DFT results

crystal  system  functional  remark  isotropic ¹⁷O hyperfine coupling a [MHz]  axial ¹⁷O hyperfine coupling b (A∥ = a + 2b) [MHz]
alpha-quartz SiO$_{2}$  Ir substituting for Si (IrSi), charge +2, spin 1/2, about C2 symmetry, nucleus: O with 2 Si at 1.59 to 1.64 Å, 3.36 Å from the atom with the most spin, mean of 2 alike  r2SCAN on HSE06 geometries  in a test radical the isotropic part was over 25% off the all-electron value  -0.98  -1.72